Simulation summary

Within r2SCAN meta-GGA, Zn_Cu (4-fold site) in Cu3InO6 (space group Cmmm, #65) (1 in 9) is found to have a lattice constant a of 6.903 Å, a lattice constant b of 9.693 Å, a lattice constant c of 3.128 Å, a mean distance from the doped site to its 4 nearest neighbours of 1.876 Å and a change in volume per atom of 0.577 %.